| Crystal | Symmetry | System | Functional | Result |
|---|---|---|---|---|
| orthorhombic NbZr$_{2}$C | Cmcm, orthorhombic | (010)-plane biaxial strain: +1% | HSE06 hybrid DFT | mean density of states in a window of roughly ±0.2 eV centred on E$_{F}$ 0.693 states/eV per atom; total energy per atom referenced to zero strain 2.967 meV/atom; average in-plane normal stress (+ tensile, − compressive) 2.844 GPa |
| hexagonal RbKHgP | P6$_{3}$mc, hexagonal | same cell size and shape as RbKNaP | HISS | mean density of states in a window of roughly ±0.2 eV centred on E$_{F}$ 0.584 states/eV per atom |
| rhombohedral ordered AlP$_{0.75}$As$_{0.25}$ | R$\bar{3}$m, rhombohedral | - | SCAN+rVV10 | mean density of states in a window of roughly ±0.2 eV centred on E$_{F}$ 0.237 states/eV per atom |
| tetragonal ScPd$_{4}$CuGa$_{2}$ | P4/mmm, tetragonal | - | r2SCAN meta-GGA | mean density of states in a window of roughly ±0.2 eV centred on E$_{F}$ 0.454 states/eV per atom |
| Li2Hg2PSb | R3m | - | TM | mean density of states in a window of roughly ±0.2 eV centred on E$_{F}$ 0.069 states/eV per atom |
| trigonal CaMgZn$_{2}$Al$_{2}$ | P$\bar{3}$m1, trigonal | - | WC | mean density of states in a window of roughly ±0.2 eV centred on E$_{F}$ 0.391 states/eV per atom |
| monoclinic Ga$_{5}$NSb$_{4}$ | Cm, monoclinic | - | DFT (PBEsol) | mean density of states in a window of roughly ±0.2 eV centred on E$_{F}$ 0.094 states/eV per atom |
| monoclinic Hf$_{2}$W | C2/m, monoclinic | - | HSE06 hybrid DFT | mean density of states in a window of roughly ±0.2 eV centred on E$_{F}$ 0.937 states/eV per atom |
| hexagonal Hf$_{2}$ScN | P6$_{3}$/mmc, hexagonal | -1.2% [11$\bar{2}$0] uniaxial strain | TASK | mean density of states in a window of roughly ±0.2 eV centred on E$_{F}$ 0.623 states/eV per atom |
| W2RuPt | Cmmm | - | HSE06 hybrid DFT | mean density of states in a window of roughly ±0.2 eV centred on E$_{F}$ 0.398 states/eV per atom; Fermi-surface average of v$_{F}$ 7.124 10⁵ m/s |
| rhombohedral Ta$_{2}$NbWC$_{3}$ | R3m, rhombohedral | - | HISS+SOC | mean density of states in a window of roughly ±0.2 eV centred on E$_{F}$ 0.285 states/eV per atom |
| cubic ZrCu$_{2}$Ga | Fm$\bar{3}$m, cubic | -2.25% [111] uniaxial strain | HSE06 hybrid DFT | mean density of states in a window of roughly ±0.2 eV centred on E$_{F}$ 0.241 states/eV per atom; Fermi-surface average of v$_{F}$ 9.126 10⁵ m/s; total energy per atom referenced to zero strain 4.471 meV/atom; longitudinal stress in uniaxial tension (+) or compression (−) -4.543 GPa |
| tetragonal PtTiCuAl | P4$_{2}$/mmc, tetragonal | - | HISS | mean density of states in a window of roughly ±0.2 eV centred on E$_{F}$ 0.299 states/eV per atom; spin polarization around the Fermi energy -5.75 %; largest local spin magnetic moment μ$_{spin}$ 0.907 μB |
| rhombohedral Ti$_{2}$BTe | R$\bar{3}$m, rhombohedral | - | LDA (VWN) | mean density of states in a window of roughly ±0.2 eV centred on E$_{F}$ 0.667 states/eV per atom; Fermi-surface average of v$_{F}$ 3.243 10⁵ m/s |
| MoAu2Cu | P4/mmm | - | AM05 | mean density of states in a window of roughly ±0.2 eV centred on E$_{F}$ 0.652 states/eV per atom |
| cubic ScPdNi$_{4}$ | F$\bar{4}$3m, cubic | -3% [110] uniaxial strain | DFT-LDA | mean density of states in a window of roughly ±0.2 eV centred on E$_{F}$ 1.163 states/eV per atom; total energy per atom referenced to zero strain 9.412 meV/atom; longitudinal stress in uniaxial tension (+) or compression (−) -8.659 GPa |